{"compound": "LaCoAs2", "space_group": "#12", "system": "copper at the cobalt position (Cu_Co), on 1 of 8 sublattice sites", "method": "HSE", "remark": "doubtful: the cell isn't fully relaxed", "N(E) within ~0.4 eV of EF [states/eV per atom]": 0.122, "spin polarisation near the Fermi level [%]": -11.25, "M_tot per cell [μB]": 15.56, "maximum local spin moment [μB]": 2.344}